DFT results

Calculations on a (11-20)-oriented film of MgZnSe2 (≈10-Å-thick layer) with r²SCAN yield an E_vac − E_CBM of 3.37 eV.
With HSE06@PBE, we obtain for Al2BN3 in Amm2 a calculated band-gap energy of 3.78 eV.
With PBE, we obtain for Ir2RhAl3 in P-3m1 a density of 11.51 g/cc, an average nearest-neighbor distance of 2.603 Å, a length of lattice vector a of 4.259 Å, a unit-cell parameter c of 5.220 Å, a mean Ir–neighbor distance (8 nearest neighbors) of 2.609 Å and a mean Rh–neighbor distance (8 nearest neighbors) of 2.607 Å.
Calculations on the Ge_{Te}^{0} defect (next to 3 Bi and 3 Ge) in a sheet of ScGeBiTe4 (supercell size: 28 atoms, reference: pure elements) with PBEsol yield an E_form of 1.72 eV.
Calculations on a neutral C interstitial in Zr3CN in R-3 (30-atom cell) with PBEsol yield a largest host-atom relaxation distance of 0.129 Å.
Calculations on a (11-20)-oriented film of LiInS2 (lithium indium disulfide) (thickness: approx. 8 Å, indexing: ordered cell, substitution: O for outermost S) with PBE+D4 yield an E_vac − E_CBM of 3.51 eV.
With PBEsol, we obtain for a sheet of SnPtSe3S an enthalpy of formation of -0.39 eV/atom.
With PBEsol, we obtain for bronze-phase titanium(IV) oxide (0 0 1) (6.3 Å slab) a specific surface energy of 0.55 J/m^2. As measured, TiO2 (rutile, P42/mnm) has a mean surface energy of 2.2 J/m² (anhydrous surface).